DFT results

formula	space group	system	functional	E_f(q = +1, E_F = E_VBM) [eV]	E_f(q = 0, E_F = E_VBM) [eV]
tetragonal ordered InAs0.5P0.5	I-42d, No. 122	Sn_In, under the most favorable growth conditions for the defect	r2SCAN+rVV10 with HSE06 band edges	-0.59	0.31